Simulation summary

1. InSb-I, Cu_i: HSE06 distance between Cu and its nearest neighbor Sb in the +1 charge state 2.68 Å